- Y(BH<sub>4</sub>)Br<sub>2</sub> (space group Imm2): G0W0 with the Bethe-Salpeter equation (from r2SCAN) energy of the lowest direct exciton by G0W0 and the Bethe-Salpeter equation 5.11 eV, calculated binding energy of the exciton that the optical gap counts 1.09 eV